First-principles data

a-Al$_2$O$_3$ slab with 7.2 surface OH per nm², reaction O-H* + MoOCl4 → O-MoOCl3* + HCl at a full inhibitor layer of aniline (bound by aniline + OH* → C6H6N* + H2O; 4.5 per nm²), 10 Pa gas pressure, 1.11 nm² cell by transition-state theory on optB88-vdW//r²SCAN+rVV10 (remark: not checked against measurements; from a constrained structure, not a true saddle; one patch of a glass that a learned potential made; the adsorbed precursor is ionized, so this holds only at about one per cell; the slab has a lower form; with estimated vibrations) -> log10 of the net rate per site in s⁻¹, ignoring competing reactions (250 °C) -24.6, log10 of the net rate per site in s⁻¹, ignoring competing reactions (400 °C) -19.2, log10 of the net rate per site in s⁻¹, ignoring competing reactions (550 °C) -15.8
the gas-phase dissociation In(AsH3) → In + AsH3 by CCSD(T)//ωB97X-D3(BJ) (remark: not checked against measurements) -> bond dissociation energy at 0 K -0.02 eV
c-CeO$_2$(100) (fluorite, Fm-3m, free-standing slab, 6 cation layers), 3 H$_2$O adsorbed on each surface per 29 Å² cell by one-shot HSE06 on r²SCAN+rVV10 orbitals and geometries (remark: the same calculation in r2SCAN+rVV10 missed its lab check) -> surface energy (mean of both faces, relative to the crystal and free H2O at 0 K) -0.17 J/m², energy change from the bare film (per H2O taken up, negative if favorable) -1.030 eV
shorted MIM capacitor with a wurtzite Al$_{0.67}$Sc$_{0.33}$N(0001) dielectric and Pt(111) electrodes, 8 cation planes thick, ordered alloy with zigzag chains of the rarer cation, fcc Pt strained to fit the film, abrupt single-domain model, with Al in place of all the outermost cations at its top interface, at the top electrode by r²SCAN+rVV10 (remark: this method missed its lab check; includes any change in the interface's bonding) -> change in the electron barrier on polarization switching (pointing away from the electrode minus toward it) 0.04 eV, change in the electron barrier on polarization switching (pointing away from the electrode minus toward it, scaled to a thick film) 0.04 eV, effective screening length 0.002 Å
Mg-substituted Pbca ZrO$_2$ (antipolar orthorhombic), Mg/(all cations) = 3.12%, compensating O vacancy site fraction = 1.56%, epitaxially strained to the (111) plane of the polar phase at +2% biaxial strain, in its own lowest-energy orientation, single Zr$_{31}$MgO$_{63}$ SQS by HSE06 on r²SCAN+rVV10 geometries (remark: not checked against measurements) -> highest filled level relative to the polar Pca21 film's (aligned at the anions) -0.06 eV, lowest empty level relative to the polar Pca21 film's (aligned at the anions) -0.08 eV
the reaction Ti(N(CH3)2)4(g) + 7 AlH3(N(CH3)3)(g) → Al3Ti(s) + 4 AlH2(N(CH3)2)(g) + 7 N(CH3)3(g) + 13/2 H2(g) by r²SCAN+rVV10//rev-vdW-DF2 (remark: this method missed its lab check, putting depositions too far uphill) -> electronic reaction energy 2.77 eV, reaction free energy with each gas at 1 bar (200 °C) -3.45 eV, reaction free energy with each gas at 1 bar (300 °C) -4.63 eV, reaction free energy with each gas at 1 bar (400 °C) -5.82 eV
reaction RuCp2* + O* → Ru(Cp)* + cyclo[CH(O)CHCHCHCH]* on Ru(0001) by r²SCAN+rVV10//rev-vdW-DF2 (remark: the same calculation in rev-vdW-DF2 missed its lab check; the path may rise further; only an estimate, as no saddle converged) -> activation barrier from the separately adsorbed reactants 1.38 eV
LaScO$_3$ (perovskite), film orientation: (001), biaxial strain: +1%, SG: P21/m by r²SCAN+rVV10 (remark: not checked against measurements) -> strain energy relative to the stress-free cell 13.0 meV per formula unit, mean in-plane stress (positive if tensile) 3.0 GPa
gas-phase reaction AsH2(NH2) → AsH + NH3 by r²SCAN-D4//PBE0-D3(BJ) (remark: not checked against measurements) -> reaction enthalpy at 298 K 110.6 kJ/mol
amorphous HfO2 with 6.7 F per nm², etch step *HfF4 + *O + HF(g) + H2O(g) → *HfF4-F + *O-H + H2O(g) (HF splitting its H-F bond over HfF4 and O, with H2O as the proton's relay), at a site where one Hf atom starts bonded to O at 1.96, O at 2.03, O at 2.03, F at 2.16, F at 2.18, F at 2.25, F at 2.43 Å, 1.19 nm² cell by r²SCAN+rVV10 (remark: not checked against measurements; a barrierless path may exist; a higher saddle may lie on the way; one patch of a glass that a learned potential made; one site of one small amorphous model; other bonds change too; the saddle covers only a later part of the step; the surface is metastable, as it has a lower form) -> overall barrier (largest rise from any state to a later one, desorption included) 0.64 eV
HCHO* → HCO* + H* on Co/Si-terminated CoSi$_2$(110) by rev-vdW-DF2 (remark: this method missed its lab check) -> activation barrier from the adsorbed reactant 0.88 eV, energy of the transition state relative to the gas-phase reactant -1.07 eV
gas-phase ion-pair dissociation e⁻ + GeF$_2$Br$_2$ → GeF$_2$Br⁺ + Br⁻ + e⁻ by PBE0-D3(BJ)//ωB97X-D3(BJ) (remark: not checked against measurements) -> thermochemical threshold energy at 0 K 9.19 eV
Si dangling bond (three C back-bonds) near the nitrided SiO$_2$/4H-SiC(0001) and (000-1) interfaces, 0.7 Å into the 4H-SiC from interface 1, the Si face, (0001), of 4H-SiC against nitrided SiO2, total charge 0, reaction: Si• + H2 → Si-H + H by r²SCAN+rVV10 (remark: one path at one site in one model; a doubtful saddle; no saddle lies above both ends; the same calculation in HSE06 missed its lab check) -> energy of the transition state relative to the neutral dangling bond alone and H2 in the gas 0.64 eV
hexagonal close-packed osmium by LAK (remark: not checked against measurements) -> product ρλ of resistivity and mean free path (constant mean free path, along a) 6.82 ×10⁻¹⁶ Ω m², product ρλ of resistivity and mean free path (constant mean free path, along c) 4.40 ×10⁻¹⁶ Ω m², product ρλ of resistivity and mean free path (constant mean free path, averaged over directions) 5.76 ×10⁻¹⁶ Ω m²
the gas-phase reaction Pt(MeCp)Me3 → PtMe3 + MeCp by r²SCAN-D4//PBE0-D3(BJ) (remark: not checked against measurements) -> bond dissociation enthalpy at 298 K 276.0 kJ/mol
4H-silicon carbide, C-Ti pair ($\mathrm{C_{i}}$–$\mathrm{Ti_{Si}}$), 4H polytype, charge -2, Cs symmetry, local vibrational mode: the highest of 2, mainly a stretch of C-C by r²SCAN -> share of the mode's kinetic energy (on a C 1.46 Å from the defect's C) 0.48, share of the mode's kinetic energy (on the defect's C) 0.46, share of the mode's kinetic energy (on a nearby Si) 0.02, angle of the motion from the c axis (for the defect's C) 78 degrees
B1 magnesium oxide, Cd atom occupying a Mg lattice site ($\mathrm{Cd_{Mg}}$), zero net charge by PBEsol -> on-site force constant of Cd (in any direction) 14.8 eV/Å²
hydroxylated wurtzite ZnO(0001), with 5.6 bridging OH per nm², etch step *Zn + *OH + HBr(g) → *Zn-Br + H2O(g) (HBr turning OH into H2O), 1.08 nm² cell by r²SCAN+rVV10 (remark: the polar slab has an unscreened field) -> change in the cell's outward dipole (after the step, with any gaseous product gone, from the surface before the step) -0.59 e Å
gas-phase ion-pair dissociation e⁻ + TaHF$_4$ → TaHF$_3$⁺ + F⁻ + e⁻ by CCSD(T)//ωB97X-D3(BJ) (remark: not checked against measurements) -> thermochemical threshold energy at 0 K 10.38 eV
sphalerite zinc telluride, As atom occupying a Zn lattice site ($\mathrm{As_{Zn}}$) by G₀W₀@r²SCAN + r²SCAN+rVV10 relaxation energies (remark: spin-orbit coupling matters here, and is left out; a charge may not be stable; not converged with the cell's size; not checked against measurements) -> transition level above valence band (+1/0) 1.45 eV, transition level above valence band (0/-1) 1.56 eV, transition level above valence band (-1/-3) 2.44 eV [expt.: ZnTe (F-43m): defect level above the valence band 79 meV, or 0.079 eV (for As, acceptor)]
clean, 2×1-reconstructed (001) face of silicon, band of the symmetric Si-H stretch of SiH3 bonded to Ge (one mode per cell) at the reacting site after the step SiH4(g) → SiH3* + H* (at neighbouring atoms of two dimers in one row (bare Ge and bare Ge)), simulation cell of 2.4 nm² by PBEsol (remark: the product may have lower forms) -> harmonic wavenumber 2139 cm-1
OH⁻ attack on GeH(SiH$_3$)(OH)–H (molecular model of SiGe) in water with rupture of the Ge–H bond, 3 added explicit waters, c(etchant) = 1 mol/L, along the associative path by LC-ωPBE-D3(BJ)/SMD//B3LYP-D4 (remark: this method missed its lab check; no saddle was found, so a constrained structure stands in for it) -> Gibbs energy of the second transition state relative to the separated reactants (Ge-H breaks, 25 °C) 108.8 kJ/mol
Ru–I pair (neutral atoms, isolated), for the lowest-energy unrestricted determinant found by scalar-relativistic r²SCAN -> net number of unpaired spins (1.5 Å apart) 1, net number of unpaired spins (1.6 Å apart) 3, net number of unpaired spins (1.8 Å apart) 3, net number of unpaired spins (2 Å apart) 3, net number of unpaired spins (2.2 Å apart) 3, net number of unpaired spins (2.4 Å apart) 3
hydroxylated m-ZrO$_2$(-111) surface (4.5 bridging OH/nm²), reaction O-H* + Ru(EtCp)2 → O-Ru(EtCp)* + EtCpH (Ru(EtCp)2 = bis(ethylcyclopentadienyl)ruthenium) at a full inhibitor layer of 3-hexyne (bound by hexyne + H* → C6H11*; 3.0 per nm²), less one molecule per cell,, supercell area of 1.33 nm² by r²SCAN+rVV10 (remark: not checked against measurements; the reference layer relaxed to a lower form) -> transition-state energy (relative to the separated reactants) 1.27 eV, activation barrier (from the adsorbed state) 2.07 eV, shift of the transition-state energy by the inhibitor (inhibited less uninhibited surface, each at its best site) 0.49 eV, reaction energy (from the separated reactants to the adsorbed products) 1.09 eV, reaction energy (from the separated reactants to the separated products) 2.35 eV
dual cation-doped m-HfO$_2$ (P21/c) with Y on 6.25% and Gd on 6.25% of cation sites and charge-compensating vacancies on 3.12% of O sites, fully relaxed Hf$_{28}$Y$_2$Gd$_2$O$_{62}$ supercell, one special quasi-random structure by PBEsol (remark: not checked against measurements) -> shortest edge of the pseudocubic cell 5.148 Å, middle edge of the pseudocubic cell 5.199 Å, longest edge of the pseudocubic cell 5.304 Å
one Cl atom replacing one O atom in amorphous In-Ga-Zn oxide (In:Ga:Zn atomic ratio 2:1:1), averaged over sites, E$_F$ = CBM, ½Cl$_2$ and ½O$_2$ references by DD-PBE0 (remark: a learned potential made the glass; not checked against measurements) -> formation energy (charge +1) 2.35 eV
YRhSi (yttrium rhodium silicide) (Pnma), DFT-r2SCAN optimised structure, b$_0$ < a$_0$ < c$_0$ by LAK + Boltzmann transport with a constant mean free path (remark: the same calculation in r2SCAN missed its lab check) -> ordinary weak-field Hall coefficient at 295 K (negative if electron-like) (field along a) 2.46 ×10⁻¹⁰ m³/C, ordinary weak-field Hall coefficient at 295 K (negative if electron-like) (field along b) 2.19 ×10⁻¹⁰ m³/C, ordinary weak-field Hall coefficient at 295 K (negative if electron-like) (field along c) -3.78 ×10⁻¹⁰ m³/C, ordinary weak-field Hall coefficient at 295 K (negative if electron-like) (averaged over directions) 0.290 ×10⁻¹⁰ m³/C
the gas-phase dissociation Co(O)H2 → Co(O)H + H by B2GP-PLYP-D3(BJ)//ωB97X-D3(BJ) (remark: not checked against measurements; the double hybrid and the other functionals disagree; spin-contaminated; a species has a lower, rearranged form; the neutral has a lower form) -> bond dissociation energy at 0 K 0.14 eV
amorphous In-Zn-O with In:Zn = 1:5, O atom (bonded to 4 Zn; 3.47 Å from the defect) at interstitial H (charge +1; as a hydroxyl; nearest metals Zn at 2.4 Å, Zn at 2.5 Å, Zn at 2.6 Å, Zn at 2.6 Å and Zn at 2.7 Å) by HSE06 on r²SCAN geometries (remark: such values missed their lab check; a learned potential made the glass; includes a lasting rearrangement of the glass; the sign means little, as η is near 1) -> quadrupole coupling C_Q of ¹⁷O -0.96 MHz
gas-phase dissociative ionization e⁻ + n-C5H12 → CH3CH2CHCH2CH3 + H⁺ + 2 e⁻, parent molecule: pentane by ωB97M-V//ωB97X-D3(BJ) -> thermochemical threshold energy at 0 K 17.61 eV
aqueous conversion of [Sb(C2O4)(OH)2]⁻ (seesaw, singlet, ligand bound by 2 carboxyl O) to [Sb(C2O4)(OH)2(H2O)]⁻ (square pyramidal, singlet, ligand bound by 2 carboxyl O), balanced by liquid water; ligand, in any protonation state: oxalate by ωB97M-V/SMD//B3LYP-D4 with no outer waters (remark: not checked against measurements) -> standard Gibbs energy change at 25 °C 15.1 kJ/mol
a-SiO$_2$ with 4.1 surface OH sites per nm², cell's unreacted O-H bonds (3, held in place) around the step O-H* + O-Hf(NEtMe)3* → (O)2Hf(NEtMe)2* + HNEtMe (earlier: Hf(NEtMe)4 binds at O-H and loses NEtMe as HNEtMe), simulation cell of 1.5 nm² by PBEsol Born charges (remark: not checked against measurements; one small patch, and a learned potential made the glass; rough, from few k-points) -> summed infrared intensity of their stretches (before the step, field normal to the surface) 57 km/mol